DFT results

formula  space group  method  result
Ta4SnAs5  Cm  r2SCAN+rVV10  density 10.82 g/cm³; energy above competing phases 40 meV/atom; cohesive energy 5.74 eV/atom; states at Fermi level 0.18 per eV per atom
SiTeS4  P21/c  r2SCAN+rVV10  formation energy -0.35 eV/atom
Ca2ZrO3  R-3  r2SCAN  largest atomic moment 0.12 μB
Pd2Te  Pnma  r2SCAN  formation energy -0.31 eV/atom
InZr2TiN5  P2_1  r2SCAN  density 6.50 g/cm³; energy above competing phases 105 meV/atom; cohesive energy 6.01 eV/atom
Cd17Br32  R-3  r2SCAN+rVV10  volume 27.2 Å³/atom
Ti2GeO2  P6_3/mmc  r2SCAN  formation energy -2.12 eV/atom
MgSi3P2  I-4m2  a learned potential, on a structure that the potential relaxed and DFT didn't  volume by a learned potential, on a structure that it relaxed and DFT didn't 20.43 Å³ per atom; formation energy by a learned potential, on a structure that it relaxed and DFT didn't -0.258 eV per atom; energy above rivals by a learned potential, on a structure that it relaxed and DFT didn't 83 meV per atom
Sr2YAlO5  P2_1/c  r2SCAN+rVV10  density 4.75 g/cm³; energy above competing phases 3 meV/atom; cohesive energy 6.35 eV/atom
Zn2In2NbN5  Cmc21  r2SCAN  density 6.15 g/cm³; energy above competing phases 248 meV/atom; cohesive energy 3.98 eV/atom; states at Fermi level 0.23 per eV per atom
Li3BiO4  P4_2/mnm  r2SCAN  calculated band gap 1.77 eV
Mg4SnB2  R-3m  r2SCAN  volume 17.0 Å³/atom